{"compound": "Zr₄SiC₂Sb", "space_group": "P6̄m2", "method": "DFT (LDA)", "calculated band gap [eV]": 0.00}
{"compound": "ordered W₀.₅Mo₀.₅N", "space_group": "Amm2", "method": "hybrid DFT (HSE06)", "calculated band gap [eV]": 0.00}
{"compound": "potassium hydrogen sulfide (KHS)", "space_group": "P2₁/m", "system": "+1.2% equibiaxial strain in (001)", "method": "hybrid DFT (HSE06)", "calculated band gap [eV]": 4.33}
{"compound": "CN", "space_group": "Pnnm", "system": "+1% uniaxial strain parallel to [010]", "method": "B3LYP", "calculated band gap [eV]": 5.74}
{"compound": "Ca₃Ga₂Sb₄ (calcium gallium antimonide)", "space_group": "C2/c", "method": "hybrid DFT (HSE06)", "calculated band gap [eV]": 0.32}
{"compound": "α-copper indium diselenide", "method": "r2SCAN0", "calculated band gap [eV]": 1.57, "observed": "band gap = 1.01 eV (chalcopyrite, 300 K)"}
{"compound": "YZrF6", "space_group": "Fm-3m", "system": "+1.5% uniaxial strain along [110], other dimensions held", "method": "DFT (LDA)", "calculated band gap [eV]": 0.00}
{"compound": "KHf₂N₃ (potassium hafnium nitride)", "space_group": "P3̄m1", "method": "evGW0@PBEsol", "calculated band gap [eV]": 2.73}